compound  symmetry  system  method  remark  surface energy γ [J/m²]
TaMn$_2$Co$_3$ (010)  Cmmm  d$_{slab}$ = 6.2 Å  PBEsol+SOC  -  2.6
Sc4Ir3  R-3m  (0001) surface, 7.3 Å film  PBEsol  -  1.2
SrB$_2$C$_2$ (100)  P4/mbm  d$_{slab}$ = 8.1 Å  HSE06  doubtful: it includes the strain energy of another functional's geometry  2.0
RaAgPoF (100)  P4/nmm  d$_{slab}$ = 4.7 Å  HSE06  -  0.3
BaPdZn$_2$ (110)  Cmcm  d$_{slab}$ = 11.8 Å  r2SCAN  -  0.8
V$_3$Mo$_2$Rh (101)  P4/mmm  d$_{slab}$ = 8.6 Å  PET-OMat-S (machine-learned potential)  -  2.7
VCr  Fd-3m  (111) surface, 13.3 Å film  MS-B86bl  doubtful: it includes the strain energy of another functional's geometry  3.3
YAgCu  I4mm  (110) surface, 5.0 Å film  HSE06  doubtful: it includes the strain energy of another functional's geometry  1.0
Ni$_3$InAl$_2$ (110)  P4/mmm  d$_{slab}$ = 8.3 Å  r2SCAN  -  1.4
RbLiZnO$_2$ (110)  C2/m  d$_{slab}$ = 12.7 Å  HSE06  -  0.8
Fe$_2$Co$_2$Al (0001)  R-3m  d$_{slab}$ = 12.3 Å  PBEsol  -  2.8
Sr2Ca2In2N  I41/amd  (110) surface, 5.5 Å film  r2SCAN  -  0.9
V$_2$Pt$_3$Zn (110)  P4/mmm  d$_{slab}$ = 3.8 Å  MACE-MPA-0 (machine-learned potential)  -  2.0
Hf2WIrO8  Cmm2  (100) surface, 10.2 Å film  LDA  doubtful: it includes the strain energy of another functional's geometry  1.9
Ta$_2$WMn (110)  P4/mmm  d$_{slab}$ = 11.0 Å  PBEsol  -  3.1
La$_2$AuGe (110)  P4/mmm  d$_{slab}$ = 7.7 Å  r2SCAN  -  0.7